According to PBEsol, niobium phosphide (space group P63/mmc, No. 194) (remark: doubtful) has a density of states within about 0.2 eV of the Fermi level of 0.658 states/eV per atom.